monoclinic Cs2O7P2Yb in Cm was studied in r2SCAN, where its electron mass (normal to the ab plane) equals 0.43 m_e, its electron mass (along b) equals 0.50 m_e and its electron mass (along a) equals 0.52 m_e. orthorhombic Cs2MoS4 in Pnma was studied in r2SCAN+rVV10, where its electron mass (along b) equals 1.2 m_e, its electron mass (along a) equals 1.7 m_e and its electron mass (along c) equals 2.2 m_e. Within r2SCAN, trigonal F6K2Pb in P-3m1 is found to have an electron mass (in the ab plane) of 0.89 m_e and an electron mass (along c) of 1.3 m_e. rhombohedral Ba2Co9O14 in R-3 was studied in r2SCAN+U, where its electron mass (in the ab plane) equals 1.8 m_e and its electron mass (along c) equals 3.3 m_e. Within r2SCAN, trigonal MgNpO6Pb in P-31c is found to have an electron mass (in the ab plane) of 3.5 m_e and an electron mass (along c) of 1.8 m_e. orthorhombic Am3GaO6 in Cmc21 was studied in r2SCAN, where its electron mass (along a) equals 18 m_e and its electron mass (along c) equals 18 m_e. TlNiCl3 in P63/mmc was studied in r2SCAN+U, where its electron mass (in the ab plane) equals 3.8 m_e and its electron mass (along c) equals 2.5 m_e. hexagonal MnMoS4 in P-6m2 was studied in r2SCAN+rVV10, where its electron mass (in the ab plane) equals 1.7 m_e and its electron mass (along c) equals 2.2 m_e. Within r2SCAN+U, Cr2P4O13 in P21/c is found to have an electron mass (along b) of 2.7 m_e and an electron mass (along a) of 3.9 m_e. monoclinic Cr2Na3S6Y in C2/m was studied in r2SCAN, where its electron mass (along a) equals 4.0 m_e and its electron mass (along b) equals 4.4 m_e. monoclinic F6NaTl2Tm in C2/m was studied in r2SCAN, where its electron mass (normal to the bc plane) equals 0.29 m_e, its electron mass (along b) equals 0.77 m_e and its electron mass (along c) equals 0.77 m_e. triclinic C22H40N2O4 in P-1 was studied in r2SCAN+rVV10, where its electron mass (along a) equals 2.9 m_e. Within r2SCAN+rVV10, monoclinic B2S3 in P21/c is found to have an electron mass (along b) of 0.54 m_e, an electron mass (at 11° from the normal to the bc plane) of 1.1 m_e and an electron mass (at 11° from c) of 2.8 m_e. Within r2SCAN+rVV10, orthorhombic AlPS4 in P222 is found to have an electron mass (along a) of 1.2 m_e, an electron mass (along b) of 3.4 m_e and an electron mass (along c) of 5.2 m_e. HgUO2(TeO3)2 in C2/m was studied in r2SCAN+rVV10, where its electron mass (at 19° from the normal to the bc plane) equals 44 m_e. orthorhombic La2O13P4 in C2221 was studied in r2SCAN, where its electron mass (along a) equals 8.9 m_e.